Computed values

one Ag adatom on strained Cu(100) (εxx = εyy = +1.5%) by transition-state theory on r²SCAN+rVV10 (remark: not checked against measurements; the prefactor is assumed, and may be tenfold off) → per-path rate constant for adatom exchange with a surface atom at 25 °C 0.00025 s⁻¹, per-path rate constant for adatom exchange with a surface atom at 100 °C 0.41 s⁻¹, per-path rate constant for adatom exchange with a surface atom at 250 °C 1900 s⁻¹, per-path rate constant for adatom exchange with a surface atom at 400 °C 200000 s⁻¹